Simulation summary

GaAs (F-43m), slip by 1/2[1-10] on (111), in the shuffle set, under 2% compressive biaxial strain in the plane | LDA on r2SCAN geometries (remark: not checked against measurements) | unstable stacking fault energy (relaxed only along the normal): 1150 mJ/m²
gallium antimonide (GaSb) (F4̄3m), shear displacement of 1/2[11̄0] across the (111) slip plane, in the shuffle set, under 2% compressive biaxial strain in the plane | PBEsol on r2SCAN geometries (remark: not checked against measurements) | unstable stacking fault energy (also relaxed sideways): 713 mJ/m²
RuAl (Pm-3m), slip by 1/2[1-11] on (110) | r2SCAN (remark: not checked against measurements; this method probably overstates the magnetism) | unstable stacking fault energy (also relaxed sideways): 1005 mJ/m² | fraction of the slip at the energy's maximum (also relaxed sideways): 0.45
silicon (Si) (Fd3̄m), shear displacement of 1/2[11̄0] across the (111) slip plane, in the shuffle set, with 10×10²⁰ free electrons per cm³ | HSE06 on r2SCAN geometries (remark: not checked against measurements; the cell has little or no gap) | unstable stacking fault energy (relaxed only along the normal): 1613 mJ/m²